With HSE06, we obtain for a H interstitial defect in α-quartz GeO2 (charge 0, spin 1/2, about C1 symmetry, nucleus: Ge with 4 O at 1.73 to 1.75 Å, 3.21 Å from the atom with the most spin) (remark: this charge is never the stable one; the isotropic part lacks core polarization) a principal HFCC A(⁷³Ge), smallest in magnitude of -38.7 MHz, a ⁷³Ge hyperfine principal value A2 (ordered by magnitude) of -38.7 MHz and a ⁷³Ge principal hyperfine coupling constant (largest in magnitude) of -41.9 MHz.
With HSE06, we obtain for the vacancy in diamond-cubic Ge (at the measured lattice, charge -1, spin 1/2, about Cs symmetry, nucleus: Ge with 3 Ge at 2.48 to 2.57 Å, 3.49 Å from the atom with the most spin, mean of 2 alike) (remark: probably depends on the cell's size; sensitive to the k-mesh; the isotropic part lacks core polarization) a principal HFCC A(⁷³Ge), smallest in magnitude of -17.4 MHz, a ⁷³Ge hyperfine principal value A2 (ordered by magnitude) of -18.2 MHz and a ⁷³Ge principal hyperfine coupling constant (largest in magnitude) of -21.7 MHz.